DFT results

crystal, space group, theory, result
Sr2Cu2ZnO2S2, I4/mmm, DFT (r2SCAN), quadrupole coupling size (S) 0.756 MHz; highest NQR line (S) 0.378 MHz
RbVCl5 (rubidium vanadium chloride), Imm2, r2SCAN+U+rVV10, quadrupole coupling size (V) 11.9 MHz; highest NQR line (V) 2.41 MHz
Ge2 In1 O8 Ta1, I-4m2, DFT (r2SCAN), quadrupole coupling size (Ta) 1036 MHz; highest NQR line (Ta) 222 MHz
Mo-Ni-Pd compound Mo2NiPd6, Fmmm, DFT (r2SCAN), quadrupole coupling size (Ni) 11.7 MHz; highest NQR line (Ni) 5.83 MHz
Sc2HfZrP4 (scandium hafnium zirconium phosphide), P2/m, DFT (r2SCAN), quadrupole coupling size (Zr) 4.53 MHz; highest NQR line (Zr) 1.35 MHz
CaIrCuSi2 (calcium iridium copper silicide), I-4m2, DFT (r2SCAN), quadrupole coupling size (Cu) 12.8 MHz; highest NQR line (Cu) 6.40 MHz; field gradient Vzz (Si) -2.09 ×10²¹ V/m²; field gradient's asymmetry (Si) 0.02
MgFe3B2 (magnesium iron boride), P6422, DFT (r2SCAN), quadrupole coupling size (B) 0.872 MHz; highest NQR line (B) 0.455 MHz
Zn3(OH)2F4, Pnnm, DFT (r2SCAN), quadrupole coupling size (H) 0.287 MHz; highest NQR line (H) 0.217 MHz; field gradient Vzz (F) -5.96 ×10²¹ V/m²; field gradient's asymmetry (F) 0.85
KScGeBr6, P-31c, r2SCAN+rVV10, quadrupole coupling size (Sc) 0.987 MHz; highest NQR line (Sc) 0.211 MHz; field gradient Vzz (Ge) -0.082 ×10²¹ V/m²; field gradient's asymmetry (Ge) 0.00; quadrupole coupling size (Ge) 0.389 MHz; highest NQR line (Ge) 0.065 MHz
Zr-Ni-In compound ZrNi2In5, I4/mmm, DFT (r2SCAN), quadrupole coupling size (Ni) 0.289 MHz; highest NQR line (Ni) 0.145 MHz
Mn6ZnGe6 (manganese zinc germanide), P6/mmm, DFT (r2SCAN), quadrupole coupling size (Zn) 13.1 MHz; highest NQR line (Zn) 3.94 MHz
ZrTaSi2As2, P4mm, DFT (r2SCAN), quadrupole coupling size (Ta) 983 MHz; highest NQR line (Ta) 211 MHz; field gradient Vzz (Si) -4.95 ×10²¹ V/m²; field gradient's asymmetry (Si) 0.06
Sr2ZnRhO6 (strontium zinc rhodium oxide), Fm-3m, DFT (r2SCAN), quadrupole coupling size (O) 5.87 MHz; highest NQR line (O) 1.76 MHz
Ca2VWO6 (calcium vanadium tungsten oxide), C2/m, r2SCAN+U, quadrupole coupling size (V) 0.854 MHz; highest NQR line (V) 0.179 MHz; field gradient Vzz (W) -2.43 ×10²¹ V/m²; field gradient's asymmetry (W) 0.62
BaNiIrO6 (barium nickel iridium oxide), P312, r2SCAN+U, quadrupole coupling size (Ni) 0.472 MHz; highest NQR line (Ni) 0.273 MHz; field gradient Vzz (O) -7.89 ×10²¹ V/m²; field gradient's asymmetry (O) 0.75; quadrupole coupling size (O) 4.88 MHz; highest NQR line (O) 1.35 MHz
La-Ni-Au-Ga compound LaNi3AuGa, P2/m, DFT (r2SCAN), quadrupole coupling size (Ga) 33.7 MHz; highest NQR line (Ga) 17.1 MHz
Na4Al3Si3O12I, P-43n, DFT (r2SCAN), quadrupole coupling size (Al) 0.755 MHz; highest NQR line (Al) 0.226 MHz; field gradient Vzz (Si) 0.39 ×10²¹ V/m²; field gradient's asymmetry (Si) 0.00; field gradient Vzz (O) 6.06 ×10²¹ V/m²; field gradient's asymmetry (O) 0.24
zircon-type LuAsO4, -, DFT (r2SCAN), quadrupole coupling size (As) 26.9 MHz; highest NQR line (As) 13.4 MHz; field gradient Vzz (O) 12.8 ×10²¹ V/m²; field gradient's asymmetry (O) 0.13; quadrupole coupling size (O) 7.91 MHz; highest NQR line (O) 2.37 MHz
C3H3F3LiNO3S, P21/c, r2SCAN+rVV10, quadrupole coupling size (N) 3.32 MHz; highest NQR line (N) 2.51 MHz; field gradient Vzz (S) 0.98 ×10²¹ V/m²; field gradient's asymmetry (S) 0.85; quadrupole coupling size (S) 1.65 MHz; highest NQR line (S) 0.916 MHz
Ac2SnI2, R-3m, r2SCAN+rVV10, quadrupole coupling size (I) 55.2 MHz; highest NQR line (I) 16.6 MHz
Ta-Be compound Ta2Be, I4/mcm, DFT (r2SCAN), quadrupole coupling size (Be) 0.244 MHz; highest NQR line (Be) 0.122 MHz
Ge1 Pt4 Si3 Sr2, P-4m2, DFT (r2SCAN), quadrupole coupling size (Ge) 40.6 MHz; highest NQR line (Ge) 6.77 MHz
Zr2Ti2N3 (zirconium titanium nitride), C2/m, DFT (r2SCAN), quadrupole coupling size (Ti) 21.6 MHz; highest NQR line (Ti) 4.53 MHz
Tl2Y2HfSe6 (thallium yttrium hafnium selenide), C2/m, r2SCAN+rVV10, quadrupole coupling size (Hf) 227 MHz; highest NQR line (Hf) 47.4 MHz